Simulation summary

LDA predicts that ordered W0.5Mo0.5Se2 [P-6m2, hexagonal] (remark: doubtful: it includes the strain energy of another functional's geometry) has a formation energy per atom of -0.7 eV/atom. revPBE predicts that CaVO3 [Pm-3m, cubic] (at the lattice parameters of CaSnO3) has a magnetic moment of 0.2 Bohr magnetons per atom. vdW-DF2 predicts that ScIn2AlO6 [R3] (+2.4% biaxial strain in the (0001) plane) has a calculated minimum vertical band gap of 2.762 eV. PBEsol predicts that InAuO [P4/mmm, tetragonal] has a V/N of 17 Å^3/atom. SevenNet-0 (machine-learned potential) predicts that Ta2RuIrO8 [Cmmm, orthorhombic] (remark: without LO-TO splitting) has a highest Γ-point phonon frequency of 691 1/cm. PBE gives CdRuP2 [R3m, rhombohedral] (at the lattice parameters of ZnRuP2) a density of states N(E) averaged over approximately EF ± 0.2 eV of 0.806 states/eV per atom and an average Fermi velocity of 3.845 10⁵ m/s. PBE gives HfGeSi2O8 [P3, trigonal] a V/N of 19 Å^3/atom. PET-OMAD-S (machine-learned potential) gives ordered AlP0.5As0.5 [Cm, monoclinic] a Debye characteristic temperature from elastic data of 422.7 K.